DFT results

According to r2SCAN+rVV10, a two-dimensional crystal of InGaSe2 (space group P-3m1) (2-layer stack) has a conduction band minimum below the vacuum level of 4.2 eV. According to DFT-LDA, a two-dimensional crystal of Ge2BiSb3Te8 (space group Pm) (layer count 1) (remark: doubtful) has a conduction band minimum below the vacuum level of 4.5 eV. According to DFT (PBEsol), the (11-20) face of magnesium dioxide (MgO2) (space group R-3m) (slab thickness = 6.3 Å) has a conduction band minimum below the vacuum level of 2.4 eV. According to PBEsol+D3, an Ag2AlGaAs2I2(100) slab (space group C2) (slab thickness = 15.3 Å) has a conduction band minimum below the vacuum level of 4.2 eV. At the DFT (PBE) level, the (010) surface of TaNbSe3 (space group P21/m) (5.2 Å film) shows a conduction band minimum below the vacuum level of 4.3 eV. At the r2SCAN meta-GGA level, a NaCl-type lithium bromide(001) slab (slab thickness = 8.3 Å) shows a conduction band minimum below the vacuum level of 1.2 eV. At the DFT (PBE) level, an InGaAsP(010) slab (space group Pmc21) (slab thickness = 7.2 Å) shows a conduction band minimum below the vacuum level of 3.8 eV. Measurements on Ta2O5 (phase not stated) find an electron affinity of 3.3 eV. According to PBE0@PBE, the (010) face of ditantalum pentoxide (Ta2O5) (space group Pmmn) (slab thickness = 13.0 Å) (remark: doubtful: the cell's symmetry or starting geometry may have kept it from a lower structure) has a conduction band minimum below the vacuum level of 3.7 eV.